Simulation summary

formula & system & functional & remark & decimal logarithm of the permeability P (mol m⁻¹ s⁻¹ Pa⁻¹) of that simulation cell in the dilute-gas limit at 200 °C & decimal logarithm of the permeability P (mol m⁻¹ s⁻¹ Pa⁻¹) of that simulation cell in the dilute-gas limit at 400 °C & decimal logarithm of the permeability P (mol m⁻¹ s⁻¹ Pa⁻¹) of that simulation cell in the dilute-gas limit at 900 °C \\
\hline
low-density amorphous form of SiO2 & one CO2 molecule, at one cell's bottleneck, in a ring of 9 Si and 9 O atoms, centred 2.34 Å from the nearest atom of the undisturbed glass, closest contact C to O 2.56 Å & transition-state theory on r2SCAN+rVV10 & not checked against measurements; the glass is a bond-switching model; uncertain by an order of magnitude or more; a real film may be far more permeable & -19.8 & -18.4 & -16.9 \\